formula, system, method, remark, result
antipolar Pbca phase of HfO2, no applied stress or strain, r2SCAN+rVV10, -, V per cation 32.87 Å³
polar orthorhombic (Pca21) Hf0.5Zr0.5O2 with La on 6.25% of the cation sites and compensating vacancies on 1.56% of the O sites, "(111) film at +2% biaxial strain, one quasi-random Hf15Zr15La2O63 cell", r2SCAN+rVV10, -, "V per cation 34.92 Å³; avg. polar displacement of anions vs. ideal fluorite lattice sites 0.258 Å; average in-plane stress (positive = tensile, negative = compressive) 6.1 GPa"
tetragonal P42/nmc HfO2 with Ti substituting 6.25% of the cations, "epitaxial constraint: polar phase (111), biaxial strain 0%, orientation of lowest energy for this phase, 1 SQS, Hf30Ti2O64", r2SCAN+rVV10, -, "V per cation 33.13 Å³; average in-plane stress (positive = tensile, negative = compressive) 0.4 GPa"
antipolar orthorhombic (Pbca) ZrO2 with Y on 6.25% of the cation sites and compensating vacancies on 1.56% of the O sites, "clamped to the polar phase's (111) plane at +2% biaxial strain, in its own lowest orientation, one quasi-random Zr30Y2O63 cell", r2SCAN+rVV10, -, "V per cation 34.81 Å³; average in-plane stress (positive = tensile, negative = compressive) 6.9 GPa"
polar orthorhombic (Pca21) HfO2 with uncompensated vacancies on 6.25% of the O sites, "stress-free, Hf32O60 cell", r2SCAN+rVV10, -, V per cation 32.79 Å³; avg. polar displacement of anions vs. ideal fluorite lattice sites 0.319 Å
polar orthorhombic (Pca21) ZrO2 with Gd on 6.25% of the cation sites and compensating vacancies on 1.56% of the O sites, "(001) film at +2% biaxial strain, one quasi-random Zr30Gd2O63 cell, uniform polarization reversal with oxygen crossing the cation planes, through Pbcm", r2SCAN+rVV10, 4f levels left out, transition-state volume per cation 34.16 Å³; calculated band gap (at the transition state) 3.24 eV
wurtzite AlN co-doped with Ca (25% of cation sites) and Zr (25% of cation sites), "σ = 0, single SQS configuration, Al24Ca12Zr12N48", r2SCAN+rVV10, -, V per cation 26.16 Å³; unit-cell c/a ratio 1.497; average internal parameter u 0.4027
"polar orthorhombic (Pca21) HfO2 with La on 6.25% of the cation sites, Sc on 6.25% of the cation sites and compensating vacancies on 3.12% of the O sites", "stress-free, one quasi-random Hf28La2Sc2O62 cell, uniform polarization reversal with oxygen crossing the cation planes, through Pbcm", r2SCAN+rVV10, -, transition-state volume per cation 33.07 Å³; calculated band gap (at the transition state) 3.81 eV